- ZrCr6Ge6 (P6/mmm): PET-OMat-S (machine-learned potential) mean atomic volume 14.1 A^3/atom
- Co4Mg3Ge (P4/mmm), at 10 GPa: PBEsol mean atomic volume 11.9 A^3/atom
- Ti3RuCoCu (I4/mmm), I4/mmm order with 100% unlike pairs: PBEsol mean atomic volume 13.6 A^3/atom
- Pb4SnSe3Te2 (R3m), +0.75% biaxial strain in the (11-20) plane: PBEsol mean atomic volume 30.2 A^3/atom